Ag<sub>3</sub>La<sub>4</sub>Pd [Pmm2], -1.5% biaxial strain in the (001) plane by vdW-DF2 => density of electronic states g(E) within roughly 0.2 eV on either side of the Fermi level 1.038 states/eV per atom
CoPbRh<sub>2</sub> [I4/mmm] by vdW-DF2 => density of electronic states g(E) within roughly 0.2 eV on either side of the Fermi level 0.932 states/eV per atom, ⟨v<sub>F</sub>⟩ 2.974 10⁵ m/s, spin polarization near the Fermi level -38.32 %, largest atomic spin magnetic moment 1.776 μB
Fe2CoGe [F-43m], -1% uniaxial strain along [001] by rMS-RPBEl => density of electronic states g(E) within roughly 0.2 eV on either side of the Fermi level 0.416 states/eV per atom, ⟨v<sub>F</sub>⟩ 4.121 10⁵ m/s, spin polarization near the Fermi level 39.47 %, largest atomic spin magnetic moment 2.702 μB
Al<sub>3</sub>Co<sub>2</sub>Ir<sub>2</sub>Pt [Pmm2] by r2SCAN => density of electronic states g(E) within roughly 0.2 eV on either side of the Fermi level 0.435 states/eV per atom, spin polarization near the Fermi level 1.34 %, largest atomic spin magnetic moment 1.428 μB
Pd<sub>2</sub>Se<sub>3</sub> [R-3m] by HSE06 => density of electronic states g(E) within roughly 0.2 eV on either side of the Fermi level 0.435 states/eV per atom
Au<sub>5</sub>Cu [P-62m] by PBEsol => density of electronic states g(E) within roughly 0.2 eV on either side of the Fermi level 0.311 states/eV per atom
CuNiRu [Imm2], +0.8% uniaxial strain along [010] by r2SCAN => density of electronic states g(E) within roughly 0.2 eV on either side of the Fermi level 1.407 states/eV per atom, ⟨v<sub>F</sub>⟩ 2.127 10⁵ m/s, total energy per atom referenced to zero strain 0.242 meV/atom, uniaxial stress (tension positive) 0.861 GPa
N<sub>3</sub>Ti<sub>2</sub>Zr [I4/mmm], -2.25% uniaxial strain along [110] by PBEsol => density of electronic states g(E) within roughly 0.2 eV on either side of the Fermi level 0.378 states/eV per atom, uniaxial stress (tension positive) -13.79 GPa